Task: estimate the r2SCAN+rVV10 result for a shorted capacitor of wurtzite Ga0.67Sc0.33N (0001) between C-ended TaC(111) electrodes (8 cation planes thick, ordered alloy with zigzag chains of the rarer cation, rock-salt TaC strained to fit the film, abrupt single-domain model, at the interface that the polarization points away from) (remark: not checked against measurements).
Answer: N_contacts/A for Sc(film)–Ta(electrode) 10.6 per nm², closest Sc(film)···Ta(electrode) contact 3.27 Å and average Sc(film)–Ta(electrode) bond length 3.28 Å